First-principles data

We ran PBE+D3(BJ) on HfZrSnTe6 in P3m1 and found that its formation energy is -0.59 eV per atom.
We ran BLYP on Ba8P4OH2 in I4/mmm (remark: doubtful: it includes the strain energy of another functional's geometry) and found that its formation energy is -1.08 eV per atom.
When CoZnVO4 in P4122 is calculated with PBE+U, the formation energy is -1.97 eV per atom.
We ran PET-MAD-S 1.6 (machine-learned potential) on GaAl2NAs2 in P3m1 and found that its formation energy is -0.41 eV per atom.
We ran PBE+D3(BJ) on SnMoS2Se2 in P3m1 and found that its formation energy is -0.39 eV per atom.
When Cr2AsBr2I in Pmm2 is calculated with PET-OMat-S (machine-learned potential) (remark: doubtful: it includes the strain energy of another functional's geometry), the formation energy is -0.37 eV per atom.
We ran DFT-PBEsol on Ag2HfMoO6 in R-3 and found that its formation energy is -1.86 eV per atom.
When Cu2Te in Imm2 is calculated with DFT-PBE, the formation energy is 0.10 eV per atom. When Cu2Te (phase not stated) is measured, the formation enthalpy is -10 kcal/mol (298 K).
When GeTe3S in Cm is calculated with rev-vdW-DF2, the formation energy is -0.01 eV per atom.
We ran SevenNet-l3i5 (machine-learned potential) on WCo2Si in Fm-3m and found that its formation energy is -0.17 eV per atom.
We ran DFT-PBEsol on BaMg3Al2Nb2O12 in I4mm and found that its formation energy is -2.67 eV per atom.
When SrPbHf2O6 in P4/mmm is calculated with DFT-PBEsol, the formation energy is -3.05 eV per atom.
We ran DFT (LDA) on cubic HfO2 and found that its formation energy is -3.96 eV per atom. In the lab, HfO2 (monoclinic, P21/c) shows a formation enthalpy of -1144.7 kJ/mol (298 K).
When Ga3PAs2 in Pmn2_1 is calculated with WC, the formation energy is -0.34 eV per atom.
When Gd4FeGa6Ge6 in Im-3m is calculated with PBE+U, the formation energy is -0.46 eV per atom.
We ran vdW-DF-C09 on Al3B3N4Sb2 in Cm and found that its formation energy is -0.49 eV per atom.